HSE06@PBE gives monoclinic GeN4Si2 (#6) (+3% biaxial strain in the (001) plane, other dimensions held) a calculated Eg (direct) of 4.457 eV.